Computed values

* amorphous HfO2 with 6.7 OH/nm², tetraisopropoxohafnium adsorbed on a full inhibitor layer of aniline (bound by aniline + OH* → C6H6N* + H2O; 4.2 per nm²), less one molecule per cell,, 1.19 nm² cell: rev-vdW-DF2//r²SCAN+rVV10 (remark: not checked against measurements; crowded by its periodic images; one patch of a glass that a learned potential made) molecular adsorption energy, E(surface + molecule) − E(surface) − E(molecule) -0.93 eV
* pristine (100) surface of TiN, tricarbonyl(cycloheptatriene)molybdenum adsorbed on a full inhibitor layer of 3-hexyne (bound by hexyne → C6H9* + ½ H2; 2.8 per nm²), less one molecule per cell,, 1.78 nm² cell: r²SCAN+rVV10 (remark: not checked against measurements; its electronic state is in doubt) molecular adsorption energy, E(surface + molecule) − E(surface) − E(molecule) -1.32 eV
* α-cristobalite SiO2(101) with 4.9 NH2 per nm², tetrakis(ethylmethylamido)hafnium adsorbed, 1.63 nm² cell: HSE06-D3(BJ)//r²SCAN+rVV10 (remark: not checked against measurements; the slab has a lower form; the surface is metastable, as it has a lower form) molecular adsorption energy, E(surface + molecule) − E(surface) − E(molecule) -0.96 eV